Calculated properties

[r²SCAN] Zn2HgAsI3 (Pm), +2.4% biaxial strain in the (010) plane (remark: without LO-TO splitting): top zone-centre optical mode = 251 1/cm
[rVV10] Ge2InSbSe5 (R3m), on the lattice of Ge2BiSbSe5 (remark: without LO-TO splitting): top zone-centre optical mode = 202 1/cm
[MACE-MPA-0 (machine-learned potential)] Sn2Hg2ZnS5 (I-4m2) (remark: without LO-TO splitting): top zone-centre optical mode = 251 1/cm
[GGA-PBEsol] Sr3Ti2SnO9 (P-3m1), -3.6% uniaxial strain along [11-20], other dimensions held (remark: without LO-TO splitting): top zone-centre optical mode = 874 1/cm
[GGA-PBEsol] In4Al2NAs5 (Pm) (remark: without LO-TO splitting): top zone-centre optical mode = 480 1/cm
[GGA-PBEsol] Sr2AuSb (P4/mmm) (remark: without LO-TO splitting): top zone-centre optical mode = 149 1/cm
[HSE06] AgPt2Zn (I-4m2) (remark: without LO-TO splitting): top zone-centre optical mode = 186 1/cm
[GGA-PBEsol] Hf2ZrTa3Ti6 (Cmmm), on the lattice of Hf2ZrTa3Mn6 (remark: without LO-TO splitting): top zone-centre optical mode = 277 1/cm
[r²SCAN] GaAl2P3 (P3m1) (remark: without LO-TO splitting): top zone-centre optical mode = 452 1/cm
[rVV10] InSb3SeTe5 (Pm) (remark: without LO-TO splitting): top zone-centre optical mode = 160 1/cm
[rVV10] As4Te3 (R-3m), at 1.5 GPa (remark: without LO-TO splitting): top zone-centre optical mode = 216 1/cm
[HSE06] RbTlPb2Cl6 (R3) (remark: without LO-TO splitting): top zone-centre optical mode = 234 1/cm
[AM05] LaAlCl6 (Fm-3m) (remark: without LO-TO splitting): top zone-centre optical mode = 347 1/cm
[SevenNet-l3i5 (machine-learned potential)] ordered In0.8Al0.2P0.2Sb0.8 (R3m) (remark: without LO-TO splitting): top zone-centre optical mode = 298 1/cm
[GGA-PBEsol] V2SiO5 (I41/amd), -4.5% uniaxial strain along [001], other dimensions held (remark: without LO-TO splitting): top zone-centre optical mode = 1004 1/cm
[GFN1-xTB (tight binding)] rock-salt TiC (Fm-3m) (remark: without LO-TO splitting): top zone-centre optical mode = 379 1/cm